| formula | case | method | remark | elastic constant C44 [GPa] | elastic constant C55 [GPa] | elastic constant C66 [GPa] |
|---|---|---|---|---|---|---|
| Al–Ge co-doped polar o-phase HfO2 (Pca2_1) with Al on 12.5% and Ge on 6.25% of cation sites, compensated by vacancies on 3.12% of O sites | mechanically free, single Hf26Al4Ge2O62 SQS, monodomain, long axis as 1, polarization as 3, sign of P taken from the fluorite reference | r²SCAN+rVV10 | not checked against measurements; the polar phase is strongly distorted | 58 | 34 | 76 |
| polar orthorhombic HfO2 (space group 29) with cation-site La at 12.5% and compensating O vacancies on 3.12% of the O sublattice | (001) layer strained biaxially by -2%, random alloy modelled by a single Hf28La4O62 SQS, no domain walls, long axis as 1 and polarization direction as 3, fluorite taken as the nonpolar reference | PBEsol | not checked against measurements; the polar phase is strongly distorted | 68 | 64 | 92 |
| oxygen-deficient ferroelectric o-phase ZrO2 (Pca2_1), uncompensated, O-site vacancy fraction 1.56% | (001) film, biaxial misfit strain 0%, Zr32O63 computational cell, one domain, axis 1 longest, P defined relative to fluorite and pointing along axis 3 | LDA | not checked against measurements | 86 | 94 | 131 |
| polar orthorhombic (Pca21) Hf0.5Zr0.5O2 with N on 3.12% of the anion sites and compensating vacancies on 1.56% of the O sites | stress-free, one quasi-random Hf16Zr16O61N2 cell, single domain, axis 1 the long one and 3 along the polarization as counted from fluorite | r2SCAN | not checked against measurements | 86 | 84 | 119 |
| polar orthorhombic Hf0.5Zr0.5O2 (space group 29) with cation-site Be at 3.12% and compensating O vacancies on 1.56% of the O sublattice | (111) layer strained biaxially by -2%, random alloy modelled by a single Zr16Hf15BeO63 SQS, no domain walls, long axis as 1 and polarization direction as 3, fluorite taken as the nonpolar reference | r²SCAN+rVV10 | not checked against measurements | 91 | 92 | 126 |
| polar orthorhombic Hf0.5Zr0.5O2 (space group 29) with cation-site Mg at 3.12% and compensating O vacancies on 1.56% of the O sublattice | (111) layer strained biaxially by +3%, random alloy modelled by a single Zr16Hf15MgO63 SQS, no domain walls, long axis as 1 and polarization direction as 3, fluorite taken as the nonpolar reference | r²SCAN+rVV10 | not checked against measurements | 70 | 42 | 85 |
| polar orthorhombic (Pca21) Hf0.5Zr0.5O2 with Gd on 6.25% of the cation sites and F on 3.12% of the anion sites | stress-free, one quasi-random Hf15Zr15Gd2O62F2 cell, single domain, axis 1 the long one and 3 along the polarization as counted from fluorite | HSE06 | not checked against measurements | 90 | 80 | 119 |
| polar orthorhombic Hf0.5Zr0.5O2 (space group 29) with cation-site Sc at 18.8% and compensating O vacancies on 4.69% of the O sublattice | mechanically free, single Hf13Zr13Sc6O61 SQS, monodomain, long axis as 1, polarization as 3, sign of P taken from the fluorite reference | HSE06 | not checked against measurements; the polar phase is strongly distorted; a more distorted form of the stress-free polar phase is lower | 58 | 43 | 77 |